Computed values

V_O–2F complex near the interface of a-Al₂O₃ on a-InGaZn₄O₇ (d_int = 0.7 Å (in a-Al₂O₃, from interface #1)) was studied in DFT (r2SCAN) (remark: one site in one model; includes a wider rearrangement of the stack; a lower structure may be missing; not checked against measurements), where its ΔE_pass relative to F₂ molecules, EF at mid-gap of a-InGaZn₄O₇ (negative = exothermic) equals -6.07 eV and its reaction energy of defect + 2 HF → passivated defect + H₂ (negative if exothermic), Fermi level at mid-gap of amorphous InGaZn₄O₇ equals -0.44 eV.
V_O–2F complex near the interface of a-Al₂O₃ on a-In₃GaZn₂O₈ (d_int = 0.4 Å (in a-In₃GaZn₂O₈, from interface #1)) was studied in DFT (r2SCAN) (remark: one site in one model; a lower structure may be missing; not checked against measurements), where its ΔE_pass relative to F₂ molecules, EF at mid-gap of a-In₃GaZn₂O₈ (negative = exothermic) equals -5.68 eV and its reaction energy of defect + 2 HF → passivated defect + H₂ (negative if exothermic), Fermi level at mid-gap of amorphous In₃GaZn₂O₈ equals -0.04 eV.
V_O–2F complex near the interface of a-HfO₂ on a-In₃GaZn₂O₈ (d_int = 0.5 Å (in a-In₃GaZn₂O₈, from interface #1)) was studied in HISS (remark: one site in one model; a lower structure may be missing; not checked against measurements), where its ΔE_pass relative to F₂ molecules, EF at mid-gap of a-In₃GaZn₂O₈ (negative = exothermic) equals -7.17 eV and its reaction energy of defect + 2 HF → passivated defect + H₂ (negative if exothermic), Fermi level at mid-gap of amorphous In₃GaZn₂O₈ equals -1.09 eV.
Within DFT (r2SCAN), V_O–2F complex near the interface of a-Al₂O₃ on a-InGaZnO₄ (d_int = 6.4 Å (in a-InGaZnO₄, from interface #1)) (remark: one site in one model; the defect moves or rebonds away from this site; a lower structure may be missing; not checked against measurements) is found to have a ΔE_pass relative to F₂ molecules, EF at mid-gap of a-InGaZnO₄ (negative = exothermic) of -4.80 eV and a reaction energy of defect + 2 HF → passivated defect + H₂ (negative if exothermic), Fermi level at mid-gap of amorphous InGaZnO₄ of 0.83 eV.
Within HISS, V_O–2F complex near the interface of a-HfO₂ on a-InGaZn₄O₇ (d_int = 0.9 Å (in a-InGaZn₄O₇, from interface #2)) (remark: one site in one model; a nearby site is lower; a lower state of another sort isn't counted; a lower structure may be missing; not checked against measurements) is found to have a ΔE_pass relative to F₂ molecules, EF at mid-gap of a-InGaZn₄O₇ (negative = exothermic) of -7.52 eV and a reaction energy of defect + 2 HF → passivated defect + H₂ (negative if exothermic), Fermi level at mid-gap of amorphous InGaZn₄O₇ of -1.44 eV.
Within DFT (r2SCAN), a regular C-C bond with added 2 F near the interface of SiO2 on the polar faces of 4H-SiC (model 4) (Si-face (0001) 4H-SiC under study at interface 1 with SiO₂, defect depth 1.1 Å in the 4H-SiC) (remark: one site in one model; the defect moves or rebonds away from this site; not checked against measurements) is found to have a passivation energy (negative if exothermic) relative to molecular F₂, for EF at the 4H-SiC mid-gap of -3.48 eV and a passivation reaction energy (negative if exothermic) from 2 HF, releasing H2 (Fermi level at mid-gap of 4H-SiC) of 2.16 eV.
Al_Ga accompanied by added F near the interface of an a-SiO₂ layer on a-InGaZnO₄ (model #2) (d_int = 4.1 Å (in a-InGaZnO₄, from interface #1)) was studied in hybrid DFT (HSE06) (remark: one site in one model; includes a wider rearrangement of the stack; not checked against measurements), where its ΔE_pass relative to F₂ molecules, EF at mid-gap of a-InGaZnO₄ (negative = exothermic) equals -1.40 eV and its ΔE_pass for HF → passivated defect + 1/2 H₂, EF at midgap of a-InGaZnO₄ (negative = exothermic) equals 1.50 eV.
Within HISS, V_O–2F complex near the interface of a-HfO₂ on a-In₂O₃ (d_int = 2.0 Å (in a-HfO₂, from interface #1)) (remark: one site in one model; a lower structure may be missing; not checked against measurements) is found to have a ΔE_pass relative to F₂ molecules, EF at mid-gap of a-In₂O₃ (negative = exothermic) of -5.25 eV and a reaction energy of defect + 2 HF → passivated defect + H₂ (negative if exothermic), Fermi level at mid-gap of amorphous In₂O₃ of 0.83 eV.
Within hybrid DFT (HSE06), a Si dangling bond (backed by three Si, a centre of the Pb family) with added F near the interface of SiO₂ on (001) silicon (model 3) (in the silicon, 0.9 Å away from interface 1) (remark: one site in one model; the site was built around H, so may be tight; a lower structure may be missing; not checked against measurements) is found to have a ΔE_pass (molecular F₂ reference, EF at Si midgap, negative if exothermic) of -4.84 eV and a reaction energy ΔE of defect + HF → passivated defect + 1/2 H₂ (Fermi level at Si midgap, negative when exothermic) of -1.93 eV.
Within HISS, an O vacancy with added 2 F near the interface of amorphous HfO2 on amorphous InGa3Zn2O8 (1.0 Å into the amorphous HfO2 from interface 1) (remark: one site in one model; includes a wider rearrangement of the stack; a lower structure may be missing; not checked against measurements) is found to have a ΔE_pass relative to F₂ molecules, EF at mid-gap of a-InGa₃Zn₂O₈ (negative = exothermic) of -5.40 eV and a reaction energy of defect + 2 HF → passivated defect + H₂ (negative if exothermic), Fermi level at mid-gap of amorphous InGa₃Zn₂O₈ of 0.68 eV.
Within DFT (r2SCAN), an O vacancy with added F near the interface of La-doped HfO2/SiO2 on Si(001) (0.2 Å into the amorphous HfO2 from interface 2, the first interface of SiO2 with HfO2) (remark: one site in one model; includes a wider rearrangement of the stack; a lower structure may be missing; not checked against measurements) is found to have a ΔE_pass (molecular F₂ reference, EF at Si midgap, negative if exothermic) of -4.17 eV and a reaction energy ΔE of defect + HF → passivated defect + 1/2 H₂ (Fermi level at Si midgap, negative when exothermic) of -1.35 eV.
Within HISS, an O vacancy with added 2 F near the interface of amorphous Al2O3 on β-Ga2O3(-201) (d_int = 1.1 Å (in a-Al₂O₃, from interface #1)) (remark: one site in one model; a lower structure may be missing; not checked against measurements) is found to have a passivation reaction energy (negative if exothermic) exchanging atoms with F2 molecules (Fermi level at mid-gap of β-Ga2O3) of -7.08 eV and a passivation reaction energy (negative if exothermic) from 2 HF, releasing H2 (Fermi level at mid-gap of β-Ga2O3) of -1.00 eV.
Within DFT (r2SCAN), the oxygen vacancy after F addition in the near-interface region of Al₂O₃ (amorphous) on In₂O₃(001) (bixbyite) (distance to interface 1: 0.0 Å, bixbyite In₂O₃ side) (remark: one site in one model; not checked against measurements) is found to have a reaction energy of defect passivation against F₂ molecules, with EF half the band gap below the conduction band edge of bixbyite-structured In₂O₃ (negative for an exothermic reaction) of -5.22 eV and a passivation reaction energy (negative if exothermic) from HF, releasing 1/2 H2 (Fermi level at mid-gap of bixbyite In2O3) of -2.40 eV.